DFT results

crystal, symmetry, case, functional, result
hexagonal NTa, P-6m2, "vacancy-mediated migration of Os, on the Ta sublattice, in a pair with one Ta vacancy", r²SCAN, "QB(Os, TS) from Bader charge analysis 0.49 e; Os magnetic moment at the saddle point 0.6 Bohr magnetons; transition-state relaxation volume -1.5 Å³; minimum Os-N distance at the transition state 2.17 angstrom; minimum Os-Ta distance at the transition state 2.73 angstrom"
ZrC, Fm-3m, "Os migration by the vacancy mechanism, on Zr's site, paired with a vacancy of Zr", r²SCAN, "net atomic charge of Os from Bader analysis, lowest-energy state 0.35 e; Os magnetic moment in the lowest-energy configuration 0 Bohr magnetons; relaxation volume Ω_rel of the lowest-energy state -8.8 Å³; closest Os-C contact in the lowest-energy structure 2.03 angstrom"
hexagonal B2Nb, P6/mmm, B-site Os, r²SCAN, Os Bader charge -1.36 e; μ(Os) 0 Bohr magnetons; defect relaxation volume 16.1 Å³; closest Os-B contact 1.99 angstrom